Task: estimate the transition-state theory on HSE06-D3(BJ)//r²SCAN+rVV10 result for the reaction Si-H* + SiH3Me → Si-SiH2Me* + H2 (SiH3Me = methylsilane) on hydrogen-passivated Si0.5Ge0.5(100)-(2×1) surface with a single H on every dimer atom (1.22 nm² periodic slab, gas held at 10 Pa) (remark: r2SCAN+rVV10 missed its lab check on sticking probabilities; one random arrangement of the alloy; other bonds change too; with estimated vibrations).
Answer: log10 of the surface reaction rate constant relative to the adsorbed state, k in s⁻¹, T = 250 °C -8.7

Task: estimate the scalar-relativistic Hartree-Fock result for an isolated pair of neutral N and In atoms (lowest electronic state found, relative to the separate atoms) (remark: not checked against measurements).
Answer: energy relative to the separated atoms at R = 0.15 Å 11220.5 eV, energy relative to the separated atoms at R = 0.2 Å 6551.3 eV, energy relative to the separated atoms at R = 0.25 Å 4075.5 eV, energy relative to the separated atoms at R = 0.3 Å 2667.1 eV, energy relative to the separated atoms at R = 0.35 Å 1835.1 eV and energy relative to the separated atoms at R = 0.4 Å 1317.3 eV

Q: What does optB88-vdW//rev-vdW-DF2 give for the SiBr3I/TiSi2(021) adsorption system (C49 phase, Si outermost layer, axes ordered a < c < b) (remark: the same calculation in rev-vdW-DF2 missed its lab check on binding energies)?
A: The harmonic free energy of adsorption at 10 Pa and 200 °C is 0.60 eV, the harmonic free energy of adsorption at 10 Pa and 300 °C is 0.86 eV and the harmonic free energy of adsorption at 10 Pa and 400 °C is 1.11 eV.

Task: estimate the r²SCAN+rVV10 result for Sc-doped wurtzite GaN with Sc on 4.17% of cation sites (zero external stress, random alloy modelled by one Ga46Sc2N48 SQS) (remark: not checked against measurements).
Answer: piezoelectric coupling coefficient kt^2 2.0 %

Q: What does PBEsol on HSE06 geometries give for the N–N complex (N_{O}–N_{O}) in α-alumina (R-3c, rhombohedral) (charge +2, spin 1, about C1 symmetry, nucleus: Al with 4 O at 1.74 to 2.08 Å and 2 N at 1.94 to 2.08 Å, 1.94 Å from the atom with the most spin)?
A: The ²⁷Al CQ is 6.80 MHz and the local spin population from Voronoi analysis is 0.047 electrons.

Q: What does HSE06 on r²SCAN geometries give for an O atom (bonded to 2 In and 1 Ga; 2.86 Å from the defect) at an O vacancy holding one H (charge -1; as H on metal; the missing O was bonded to 2 In and 1 Ga; nearest metals Ga at 1.9 Å, In at 2.0 Å, In at 3.1 Å, Zn at 3.1 Å and In at 3.8 Å) in low-density a-InGaZnO4 model with ρ = 4.75 g·cm⁻³ (remark: such values missed their lab check; a learned potential made the glass; it may ionize in a larger cell; metals trap two of the electrons, and in HSE06 such forms are almost never as stable as charge +1)?
A: The NQCC C_Q for ¹⁷O is 5.56 MHz.

Task: estimate the optB88-vdW//rev-vdW-DF2 result for the reaction Cu(acac)2* → Cu(acac)* + acac* on Al-terminated θ-CuAl2(001) (acac: acetylacetonate) (remark: the same calculation in rev-vdW-DF2 missed its lab check; the saddle has no imaginary mode on a rigid slab; the surface itself rearranges; it probably has a faster way to split).
Answer: transition-state energy referenced to the vapour-phase reactant -4.51 eV

Task: estimate the r²SCAN+rVV10 on rescaled rev-vdW-DF2 geometries result for Ti in place of one Pt atom 4.6 Å below the Pt(111) surface (remark: the same calculation in rev-vdW-DF2 missed its lab check on pure metals).
Answer: formation energy of substitutional Ti on the Pt site (referenced to the elemental solids) -4.29 eV

Q: What does r²SCAN+rVV10//rev-vdW-DF2 give for Rh(acac)(CO)2 adsorbed on Rh(111) precovered with 5.1 H per nm² (1.57 nm² cell, acac: acetylacetonate) (remark: the same calculation in rev-vdW-DF2 missed its lab check on clean surfaces; the slab's lower magnetic state isn't used)?
A: The Ead (negative = bound) is -3.82 eV and the adsorption energy relative to that on the clean surface (positive = destabilized) is 0.12 eV.

Task: estimate the r²SCAN on r²SCAN+rVV10 geometries result for a Si atom (in Cl2HSi; bonded to H and 2 Cl, and to 2 O of the surface) of reacted SiHCl3 (split into Cl2HSi (on O and Zr) and Cl (on Zr)) on ZrO2(-111) (monoclinic, hydroxylated, bridging OH at 4.5 nm⁻²) (surface coverage 0.75 nm⁻²) (remark: other products may be lower).
Answer: Si Bader charge (ground state) 2.94 e, atoms-in-molecules (AIM) charge on Si with the core vacancy present and its charge counted 2.43 e and Bader electrons gained by the adsorbate upon core-hole creation (overestimates the charge transfer) 0.42

Q: What does LAK on r²SCAN geometries give for a Zn atom (bonded to 5 O; to 4 O without the defect; 3.91 Å from the defect) at an O vacancy (charge 0; the missing O was bonded to 2 In and 1 Zn; nearest metals In at 1.7 Å, Zn at 1.7 Å, In at 1.8 Å, Zn at 3.4 Å and Zn at 3.5 Å) in amorphous ternary oxide containing indium and zinc in a mole ratio of 1 to 1 (remark: such values missed their lab check; a learned potential made the glass)?
A: The QCC C_Q for Zn-67 is -33.8 MHz.

Task: estimate the HSE06 result for the C–H complex (C_{i}–H_{i}) in diamond cubic silicon (lowest-energy structure taken separately for each charge).
Answer: change in defect formation energy at -1.5% volumetric strain under hydrostatic deformation, charge state -1, Fermi level at the VBM 54 meV, change in defect formation energy at +1.5% volumetric strain under hydrostatic deformation, charge state -1, Fermi level at the VBM -55 meV, formation energy shift for q = -1 at EF = EV under -2% in-plane biaxial strain on (001), energetically preferred orientation -384 meV, change in defect formation energy at -1% strain under uniaxial stress along [110] for charge state -1, most favorable orientation, Fermi level at the VBM -187 meV and change in defect formation energy at +1% strain under uniaxial stress along [110] for charge state -1, most favorable orientation, Fermi level at the VBM -120 meV

Task: estimate the r2SCAN result for a substitutional Al impurity at the Ti site in anatase (titanium dioxide) (remark: this charge state isn't settled).
Answer: nearest-neighbor Al-O distance (charge state +3) 1.72 Å, Δr(Al) from the lattice site, q = +3 0.49 Å, nearest-neighbor Al-O distance (charge state +2) 1.75 Å and Δr(Al) from the lattice site, q = +2 0.52 Å

Q: What does r2SCAN give for an O atom (neighbours In at 2.10 Å (which has 5 O), Zn at 2.13 Å (4 O), In at 2.13 Å (6 O), In at 2.17 Å (5 O)) in amorphous phase of In-Ga-Zn-O with 4:2:3 cation stoichiometry (non-defective cell, melt-quench realization 3) (remark: not checked against measurements; a learned potential made the glass)?
A: The initial-state O 1s binding energy relative to the average for oxygen in the defect-free film is 0.14 eV.

Q: What does PBEsol give for tungsten at the coincidence-lattice interface between the (001) faces of Mo and TiN (interfacial solute density of one atom per 0.79 nm², 8:9 surface cells in coincidence at 45°, TiN side strained by -0.7% and -0.7%) (remark: the same calculation in r2SCAN missed its lab check; an idealized interface, with no sites tried inside the TiN)?
A: The Δ(2γ_int) per solute atom in the Rice-Wang model, solute on the TiN fracture surface (negative = embrittling) is 5.10 eV.

Task: estimate the PBE0-D3(BJ) result for the gas-phase reaction Se(OEt)2 + H2O → Se(OH)(OEt) + EtOH (remark: not checked against measurements; the barrier from the reactants' complex may be much higher).
Answer: enthalpy of activation at 298 K (one step, relative to separated reactants) 111.2 kJ mol⁻¹ and ΔS_act at 298 K, 1 bar (one step, reactants at infinite separation) -156 J/(mol K)

Q: What does r²SCAN+rVV10 give for the reaction [C4H7O]H* + RuO4 → [C4H7O]ORuO2(OH)* at a full inhibitor layer of butanal (bound by butanal → C4H8O*; 0.9 per nm²) on amorphous Si3N4 with 4.3 NH2 and 4.3 NH per nm² (1.16 nm² cell) (remark: one patch of a glass that a learned potential made; the slab has a lower form)?
A: The q_Bader of the reacting C atom at the transition state is 1.04 e and the q_Bader of the reacting H atom at the transition state is 0.21 e.

Task: estimate the ωB97M(2)//PBE0-D3(BJ) result for the gas-phase reaction Ga(OAc) → Ga + OAc (remark: not checked against measurements).
Answer: reaction enthalpy for bond cleavage at 298 K 460.2 kJ mol⁻¹

Q: What does HSE06 ΔSCF give for a Si atom (bonded to 4 O at 1.58 to 1.77 Å; 2.4 Å from the defect's centre; 5.3 Å into the amorphous SiO2 from the interface) at interstitial H (charge +1; 5.7 Å into the amorphous SiO2 from the interface) in a stack of amorphous HfO2 on an amorphous SiO2 substrate (remark: atoms' shifts narrowly missed their lab check; one small model of the interface; the frozen core made Si's shifts 12% too large in test molecules)?
A: The Si 2p binding energy shift relative to the average inside the defect-free amorphous SiO2 is 1.72 eV.

Task: estimate the rev-vdW-DF2 result for the band of the symmetric Hf-Cl stretch of Cl bonded to Hf (one mode per cell) at the reacting site after the step O-H* + HfCl4 → O-HfCl3* + HCl on hydroxylated cubic bixbyite In2O3(111) at a bridging OH coverage of 3.4 per nm² (cell covering 1.8 square nanometres) (remark: not checked against measurements; noisy force constants; the product may have lower forms; less sure, as it couples to atoms that were held).
Answer: out-of-plane IR intensity per cell 11 km/mol

Q: What does r²SCAN ΔSCF on r²SCAN+rVV10 geometries give for a surface Ru atom (bonded to 9 Ru, and to Cl and Ti of the adsorbate; 0.1 Å above the adsorbate-free surface's top heavy atom) beside the adsorbed product of the step TiCl2* → TiCl* + Cl* (earlier: TiCl4 dissociates at its bond to Cl, then the fragment gives Cl to the face) on pristine Ru(0001) (surface coverage 0.99 nm⁻²) (remark: its lab check passed, but had no case like this; the product may have lower forms)?
A: The Ru 3d5/2 XPS peak position on a Fermi-referenced binding-energy scale calibrated with one measured line is 279.74 eV, the binding energy offset of the ruthenium 3d5/2 photoemission peak from the substrate's own peak is -0.26 eV, the initial-state term of ΔEB(Ru 3d5/2) relative to the substrate line is -0.30 eV and the Ru 3d5/2 final-state shift vs. the substrate line is 0.04 eV.

Task: estimate the PBEsol (partly with r²SCAN force constants) + T-matrix and Boltzmann transport result for a substitutional Ni impurity at the Ga site in beta-gallium oxide (octahedral Ga site, charge -1, 2 unpaired electrons, no free-carrier scattering, 1e20 defects/cm³) (remark: the same calculation in r2SCAN missed its lab check on dopants that give free carriers; the defect's scattering is probably a little low; leaves out scattering by the defect's spin or reorientation).
Answer: average rate of phonon scattering by defects at 1.5 THz from bond-stiffness changes alone 0.27 ns⁻¹, average rate of phonon scattering by defects at 2 THz from bond-stiffness changes alone 1.0 ns⁻¹, average rate of phonon scattering by defects at 3 THz from bond-stiffness changes alone 5.4 ns⁻¹, average rate of phonon scattering by defects at 4 THz from bond-stiffness changes alone 17 ns⁻¹ and average rate of phonon scattering by defects at 6 THz from bond-stiffness changes alone 21 ns⁻¹

Q: What does transition-state theory on r²SCAN+rVV10 give for the ligand transfer O* + CF4 → O-CF3* + F*, which hands F to a top Mo atom (originally bonded to 6 O) on bare α-MoO3(010) (1.29 nm² cell) (remark: not checked against measurements; the slab may be too thin)?
A: The log10 r (r in s⁻¹ per free site) from the gas phase at 1 Torr, 150 °C is -32.4, the log10 r (r in s⁻¹ per free site) from the gas phase at 1 Torr, 250 °C is -25.8, the log10 r (r in s⁻¹ per free site) from the gas phase at 1 Torr, 350 °C is -21.3, the log10(k/s⁻¹) from the adsorbed state at 150 °C is -24.5, the log10(k/s⁻¹) from the adsorbed state at 250 °C is -17.6 and the log10(k/s⁻¹) from the adsorbed state at 350 °C is -12.8.

Q: What does HSE06 give for Ti on Hf's site in HfZrO4 (Pc) (polar orthorhombic phase, Hf and Zr in alternate (001) planes, charge -1, spin 1/2, about C1 symmetry, nucleus: Ti with 7 O at 2.03 to 2.42 Å, part of the defect and with the most spin) (remark: transition-metal guests' couplings missed their lab check; the orbital term is left out, and may be large)?
A: The dipolar hyperfine constant T for ⁴⁷Ti (A∥ = a_iso + 2T) is 18.1 MHz.

Task: estimate the HSE06 (partly with r²SCAN force constants) + T-matrix and Boltzmann transport result for a substitutional Ni impurity at the C site in 4H-silicon carbide (4H, C k site, neutral defect, directionally averaged) (remark: the same calculation in r2SCAN missed its lab check; from a small supercell, whose images affect the defect strongly).
Answer: defect concentration nd that lowers κL by 10% at 300 K 7.7e+17 cm^-3 and defect concentration nd that lowers κL by 50% at 300 K 1.9e+19 cm^-3

Q: What does r²SCAN+rVV10 give for tricarbonyl(trimethylenemethane)ruthenium adsorbed on a full inhibitor layer of thiophene (bound by thiophene → C4H3S* + ½ H2; 3.9 per nm²) on bare TiN(100) (1.78 nm² cell)?
A: The shortest O–Ti distance between the molecule and the surface (O in the molecule, Ti in the surface) is 2.41 Å, the vertical distance of the precursor's Ru above the undisturbed layer's highest heavy atom is 0.7 Å and the net Bader charge on the adsorbed molecule is -0.06 e.

Q: What does r²SCAN+rVV10 give for the etch step *Sr + *OH + HCl(g) → *Sr-Cl + H2O(g) (HCl turning OH into H2O, with its Cl going to Sr; once the site has reacted with 1 HCl) on SrTiO3(001) (tetragonal phase, SrO termination, no adsorbates) (simulation cell with a 1.21 nm² cross-section parallel to the surface) (remark: the saddle covers only a later part of the step)?
A: The lower bound on the imaginary frequency of the transition state is 284 cm-1.

Q: What does PBE0-D3(BJ)//ωB97X-D3(BJ) give for gaseous MoCl(NMe2)⁻ (sextet, anion of: chloro(dimethylamido)molybdenum) (remark: a ground state's spin is unsure)?
A: The quartet-state electronic energy with respect to the sextet state is 0.38 eV.

Q: What does HSE06 on r²SCAN+rVV10 geometries give for wurtzite AlN with Gd on 8.33% of the cation sites ((0001) film at +2% biaxial strain, one quasi-random Al44Gd4N48 cell, uniform polarization reversal through the layered hexagonal structure) (remark: 4f levels left out)?
A: The calculated VBM–CBM gap (at the transition state) is 3.60 eV.

Q: What does r²SCAN-D4//ωB97X-D3(BJ) give for the gas-phase electron-impact dissociative ionization e + RhH(PF3) → RhH⁺ + PF3 + 2e (remark: not checked against measurements)?
A: The thermochemical threshold at 0 K is 10.96 eV.

Q: What does PBEsol give for rutile TiO2 with 2 Zn for Ti and 4 Ta for Ti in 12 formula units (lowest arrangement found, stress-free, space group Cmm2) (remark: not checked against measurements)?
A: The lowest non-acoustic phonon frequency at the gamma point (36-atom cell, LO-TO splitting omitted) is 46 cm-1 and the ω_max(Γ) (optical modes, 36-atom cell, no LO-TO splitting) is 866 cm-1.

Task: estimate the r2SCAN result for Mg-doped wurtzite ZnO with Mg on 33.3% of cation sites ((0001) film, εxx = εyy = 0%, single SQS cell (Zn32Mg16O48)) (remark: the same calculation in r2SCAN+rVV10 missed its lab check).
Answer: ordinary component of the high-frequency dielectric tensor, E ⊥ c 3.63 and ε∞ parallel to c 3.70